rhombohedral CdZn(CO3)2 in R-3, no. 148 by r2SCAN -> E_f -1.5 eV atom⁻¹
CuF2 in P21/c by r2SCAN -> E_f -1.8 eV atom⁻¹ [experimental value: CuF2 (distorted rutile): formation enthalpy = -543 kJ/mol]
tetragonal hafnium monohydride in P42/mmc, no. 131 by r2SCAN -> E_f -0.4 eV atom⁻¹
rhombohedral Li5As2 in R-3m, no. 166 by r2SCAN -> E_f -0.7 eV atom⁻¹